{"formula": "reaction Ru(tmm)(CO)3* → Ru(CO)3* + tmm* on Ru(0001) precovered with 5.0 O per nm²", "case": "1.59 nm² cell, tmm: trimethylenemethane", "xc": "harmonic transition-state theory on rev-vdW-DF2", "remark": "this method missed its lab check on clean surfaces' barriers; DFT didn't follow the whole path; may be too fast, as any rise to the separated fragments isn't counted", "log10(k_1/s⁻¹), forward step, T = 200 °C": 6.7, "log10(k_1/s⁻¹), forward step, T = 300 °C": 7.8, "log10(k_1/s⁻¹), forward step, T = 400 °C": 8.5, "log10(s_r) at 300 °C, with s_r the reactive sticking coefficient without blocking by the layer": 0.0}
{"formula": "elementary step Mo(CO)6* + * → Mo(CO)5* + CO* on Mo(110)", "xc": "harmonic transition-state theory on RPBE//rev-vdW-DF2", "log10(k_1/s⁻¹), forward step, T = 200 °C": 13.0, "log10(k_1/s⁻¹), forward step, T = 300 °C": 13.1, "log10(k_1/s⁻¹), forward step, T = 400 °C": 13.1, "log10 of the site-normalized backward rate constant in s⁻¹ at unit coverages, 300 °C": 5.2, "log10 of the reaction probability per gas-surface collision at 300 °C": 0.0}